Calculated properties

transition-state theory on HSE06-D3(BJ)//r2SCAN+rVV10 gives RuO4 adsorbed on hydroxylated monoclinic HfO2(-111), with 2.3 terminal OH and 2.3 bridging OH per nm² (1.31 nm² cell) (remark: not checked against measurements) an activation energy for molecular desorption from the Arrhenius equation at 250 °C of 1.08 eV, a decadic logarithm of the molecular desorption rate constant in s⁻¹ at 150 °C of 4.9, a decadic logarithm of the molecular desorption rate constant in s⁻¹ at 250 °C of 7.4, a decadic logarithm of the molecular desorption rate constant in s⁻¹ at 350 °C of 9.1 and a decadic logarithm of the molecular desorption rate constant in s⁻¹ at 450 °C of 10.2. transition-state theory on r2SCAN+rVV10 gives (cyclopentadienyl)tris(dimethylamido)hafnium adsorbed on (101) surface of α-cristobalite SiO2 with 4.9 single Si-OH groups per nm² (1.63 nm² cell, gas at 10 Pa) (remark: not checked against measurements) a log10 θ_mol,eq (fractional, non-reactive) at 250 °C of -5.5. transition-state theory on optB88-vdW//r2SCAN+rVV10 predicts that the reaction C2H6ClSi* → CH3* + CH3ClSi* at a full inhibitor layer of dichlorodimethylsilane (bound by SiMe2Cl2 → SiC2H6Cl* + Cl*; 1.7 per nm²) on bare TiN(100) (1.78 nm² cell) (remark: r2SCAN+rVV10 missed its lab check on layers' densities and losses; with estimated vibrations) has an Arrhenius activation energy for the forward reaction (250 °C) of 1.74 eV, a log10 of the forward rate constant in s⁻¹ at 250 °C of -3.5 and a log10(r_fwd / s⁻¹) per site at 250 °C, reverse reaction neglected of -3.5. transition-state theory on r2SCAN+rVV10 gives MoCl5 adsorbed on a full inhibitor layer of CF3C2H4SH (bound by CF3C2H4SH → C3H4SF3* + ½ H2; 6.1 per nm²), less one molecule per cell, on bare W(110) (1.48 nm² cell) (remark: not checked against measurements; it binds more strongly between the inhibitors; the reference layer relaxed to a lower form; with estimated vibrations) a decadic logarithm of the molecular desorption rate constant in s⁻¹ at 250 °C of 12.7. RPBE//r2SCAN+rVV10 gives the reaction Hf(MeCp)2Me2 → HfC7H10* + C6H7* + CH3* (in which further bonds part too; Hf(MeCp)2Me2 = dimethylbis(methylcyclopentadienyl)hafnium) on bare ruthenium(0001) (1.57 nm² cell) (remark: r2SCAN+rVV10 missed its lab check on barriers; a higher saddle may lie on the way; a lower path may exist; other bonds change too; the saddle may be that of another motion) an apparent barrier (transition state vs. separated reactants) of 0.97 eV.